Simulation summary

amorphous InGaZnO4 (cooled at 270 K/ps), Zn atom (bonded to 3 O and 1 H; to 4 O without the defect; 1.83 Å from the defect) at an O vacancy holding two H (charge 0; as two H on metals; the missing O was bonded to 1 In, 1 Ga and 2 Zn; nearest metals Ga at 1.9 Å, Zn at 2.1 Å, Zn at 3.1 Å, In at 3.3 Å and In at 3.4 Å); LAK on r2SCAN geometries (remark: such values missed their lab check; a learned potential made the glass; includes a lasting rearrangement of the glass); quadrupole coupling C_Q of ⁶⁷Zn: -22.3 MHz